First-principles data

- MgZnSe2 (space group #115): perturbation theory (r²SCAN) electronic permittivity, as AMSET was given it 5.2
- CdInSbTe (space group Pmn21), temperature: 600, bands: hse06, carriers: electrons, doping: 19: perturbation theory (r²SCAN) electronic permittivity, as AMSET was given it 10.6
- Bi2CdO2Se2 (space group #137): perturbation theory (r²SCAN) electronic permittivity, as AMSET was given it 9.2
- TaI2Br2 (space group Immm): perturbation theory (r²SCAN) electronic permittivity, as AMSET was given it 5.6
- Bi3AlS6 (space group P21/m), temperature: 600, bands: hse06, carriers: holes, doping: 19: perturbation theory (r²SCAN) electronic permittivity, as AMSET was given it 10.0
- Pb2TeS (space group #166): perturbation theory (r²SCAN) electronic permittivity, as AMSET was given it 17.8
- MgGa2Te4 (space group #82): perturbation theory (r²SCAN) electronic permittivity, as AMSET was given it 7.7
- Cu2ZnGeTeS3 (space group #8): perturbation theory (r²SCAN) electronic permittivity, as AMSET was given it 9.6
- Pb2Sb2Te4S (space group #164), temperature: 600, bands: hse06, carriers: electrons, doping: 19: perturbation theory (r²SCAN) electronic permittivity, as AMSET was given it 25.7
- defect chalcopyrite CdGa2Se4: perturbation theory (r²SCAN) electronic permittivity, as AMSET was given it 6.6
- BeGeN2 (space group #33): perturbation theory (r²SCAN) electronic permittivity, as AMSET was given it 4.9
- MgHg2Se3 (space group #44): perturbation theory (r²SCAN) electronic permittivity, as AMSET was given it 8.2
- InSb3Te6 (space group P21/m): perturbation theory (r²SCAN) electronic permittivity, as AMSET was given it 23.5
- Bi3AsSe3 (space group #11): perturbation theory (r²SCAN) electronic permittivity, as AMSET was given it 20.2
- CuAu-type InGaAs2: perturbation theory (r²SCAN) electronic permittivity, as AMSET was given it 12.6
- Zn2InPN4 (space group #31): perturbation theory (r²SCAN) electronic permittivity, as AMSET was given it 5.4